HSE06 on r²SCAN geometries run on amorphous In-Ga-Zn oxide (In:Ga:Zn = 2:2:1), O atom (bonded to 1 In and 2 Ga; 3.85 Å from the defect) at interstitial H (charge +1; as a hydroxyl; nearest metals Ga at 2.2 Å, Ga at 2.5 Å, Ga at 2.7 Å, In at 2.8 Å and Ga at 3.3 Å) (remark: such values missed their lab check; a learned potential made the glass) finished: nuclear quadrupole coupling constant C_Q of ¹⁷O = 5.59 MHz
B3LYP-D4/C-PCM run on the aqueous cleavage of the Sc-N bond of Sc(OH)2(H2O)-NHSc(OH)2(H2O) (a cluster model of ScN) by H2O2 (keeping its O-O bond), 3 further explicit waters, etchant at 1 mol/L, a path on which the metal first binds the new group (remark: this method missed its lab check; the metal has fewer neighbors than in many solids, so may react far more easily than its film; the metal may hold too few waters; ωB97M-V's barriers on metals are below measured ones; forms with a further bridge, which can be much lower, were left out) finished: free energy rise between the two structures that determine the ωB97M-V barrier (25 °C) = 55.0 kJ mol⁻¹
RPBE//r²SCAN+rVV10 run on NH2/NH-terminated β-Si3N4(0001) (6.0 NH2 nm⁻², 6.0 NH nm⁻²), reaction Hf-N-H* + AlCl3 → Hf-N-AlCl2* + HCl (next cycle's ligand exchange; following N-H* + HfCl4 → N-HfCl3* + HCl and then N-HfCl3* + NH3 → N-HfCl2(NH2)* + HCl and then N-HfCl2(NH2)* + NH3 → N-HfCl(NH2)2* + HCl and then N-HfCl(NH2)2* + NH3 → N-Hf(NH2)3* + HCl; the grafted Hf is bonded to one N and two NH2 of the surface), 1.50 nm² cell (remark: not checked against measurements) finished: pre-reaction adsorption energy, negative when bound = -1.93 eV, reaction energy ΔE, separated reactants → separated products = -0.94 eV, reaction energy ΔE, separated reactants → adsorbed products (before desorption) = -1.06 eV, desorption energy of the gas-phase product = 0.12 eV
r²SCAN+rVV10 run on tungstenite (WS2) (P63/mmc, no. 194), Cl interstitial defect (Cl_i) finished: r_min(Cl–S), charge state q = +1 = 1.91 angstrom, r_min(Cl–S), charge state q = -1 = 2.61 angstrom
PBEsol run on rock salt Al0.67Sc0.33N with Si on 12.5% of the cation sites and compensating vacancies on 4.17% of the cation sites, stress-free, one quasi-random Al24Sc16Si6N48 cell (remark: not checked against measurements) finished: lattice constant a = 4.196 angstrom
r²SCAN on r²SCAN+rVV10 geometries run on fluorine-doped silicate glass (SiOF) with 7 at% F (Si36F8O68 supercell), reaction Si-O + H2 → Si-H + H-O of one molecule with one Si-O bond, at one 1.63 Å bond picked for a low product, with the attacked Si bonded to 4 O, and the leaving O to 2 Si at an angle of 123° to the bond (remark: the same calculation in r2SCAN+rVV10 missed its lab check on reaction energies; the glass is a bond-switching model) finished: reaction energy relative to the gas-phase molecule and the pristine glass (negative = exothermic) = 0.83 eV
HSE06 on r²SCAN geometries run on non-crystalline In-Ga oxide of metal composition In:Ga = 1:1, O atom (bonded to 1 In and 2 Ga; 3.17 Å from the defect) at an O vacancy (charge +2; the missing O was bonded to 2 In and 1 Ga; nearest metals In at 2.1 Å, Ga at 2.5 Å, In at 2.6 Å, In at 3.2 Å and In at 3.3 Å) (remark: such values missed their lab check; a learned potential made the glass; includes a lasting rearrangement of the glass) finished: nuclear quadrupole coupling constant C_Q of ¹⁷O = 5.83 MHz
RPBE//rev-vdW-DF2 run on Ti(C2H5)(CH3)Cl2 adsorbed at the Al-terminated γ-TiAl(110) surface (remark: the same calculation in rev-vdW-DF2 missed its lab check) finished: energy of formation from Ti(s), CH4(g), HCl(g) and H2(g) = -0.88 eV
HSE06 run on C dangling bond (backed by three Si) with added SH near the interface of SiO2 on the polar faces of 4H-SiC, 0.9 Å into the 4H-SiC from interface 2, the C face, (000-1), of 4H-SiC against SiO2 (remark: one site in one model; one charge is only metastable; a lower structure may be missing; this method missed its lab check) finished: E(+2/+1) − EV in terms of the 4H-SiC valence band edge = -0.45 eV
PBE0-D3(BJ) run on gaseous As(OH)3 finished: d_min(As-O), central atom to ligand = 1.769 angstrom, longest arsenic-oxygen distance from centre to ligand = 1.794 angstrom, intrinsic atomic orbital charge on the central As = 1.28 e, central-atom As charge from Bader charge analysis = 1.83 e
transition-state theory on r²SCAN+rVV10 run on pristine Ru(0001), reaction [C5H6O2]H* + HfCp(NMe2)3 → [C5H6O2]Hf(C5H5)(NMe2)2* + HNMe2 (HfCp(NMe2)3 = (cyclopentadienyl)tris(dimethylamido)hafnium) at a full inhibitor layer of acetylacetone (enol) (bound by Hacac → C5H7O2* + ½ H2; 2.5 per nm²), less one molecule per cell,, 1.57 nm² cell, gas at 10 Pa (remark: not checked against measurements; with estimated vibrations) finished: log10 of the site-normalized net reaction rate in s⁻¹ at 150 °C, with competing channels neglected = 4.1, log10 of the site-normalized net reaction rate in s⁻¹ at 250 °C, with competing channels neglected = 2.9, log10 of the site-normalized net reaction rate in s⁻¹ at 350 °C, with competing channels neglected = 1.4
r2SCAN run on zinc blende BN, B-site Co (Co_B), in its lowest form at each charge (remark: not checked against measurements) finished: ΔV_rel (q = +1, EF = EV) = 7.7 Å³, relaxation volume ΔV_rel of the +1 charge state, Fermi energy at the conduction band edge = 8.3 Å³, (dE_f/dε_∥)_min over orientations, (001) biaxial strain, tension positive, q = +1, EF = E_VBM = -345 meV/%, upper bound over defect orientations of the formation energy change per unit tensile biaxial strain in the (001) plane, charge +1, Fermi level at VBM = -274 meV/%, lowest slope of formation energy vs. tensile strain among defect orientations, uniaxial stress along [110], charge +1, Fermi level at the valence band maximum = -226 meV/%, maximum strain derivative of the defect formation energy over orientations, uniaxial tension along [110], charge state +1, Fermi level at the VBM = -121 meV/%